Computed values

crystal  case  functional  shortest bond length between an O atom of the adsorbate and an W atom of the surface [Å]
acetic acid adsorbed on W(110), with half a layer of O in threefold hollows (2×1)  molecular adsorbate, areal density 0.88 nm⁻²  rev-vdW-DF2  2.19